GGA-PBEsol gives V₃Ti₂C₄ (space group C2/m, no. 12) a Debye temperature ΘD from the average sound velocity of 833.2 K.
GGA-PBEsol gives CdLi₂SiSe₄ (space group I4̄2m, no. 121) a Debye temperature ΘD from the average sound velocity of 218.5 K.
GGA-PBEsol predicts that Zn₄CdMg₃Te₈ (space group P3m1, no. 156) has a Debye temperature ΘD from the average sound velocity of 193.1 K.
GGA-PBEsol predicts that AlGaNAs (space group P222₁, no. 17) has a Debye temperature ΘD from the average sound velocity of 406.3 K.
r²SCAN gives BiY₂SbO₈ (space group Cmmm, no. 65) a Debye temperature ΘD from the average sound velocity of 467.9 K.
GGA-PBEsol predicts that Mg₅Be₃S₆Se₂ (space group P3m1, no. 156) has a Debye temperature ΘD from the average sound velocity of 349.1 K.
PET-OMAD-S (machine-learned potential) predicts that Ga3AlN2P2 (space group Cmm2) has a Debye temperature ΘD from the average sound velocity of 496.6 K.
GGA-PBEsol gives ScAg₅F₈ (space group C2/m, no. 12) a Debye temperature ΘD from the average sound velocity of 141.7 K.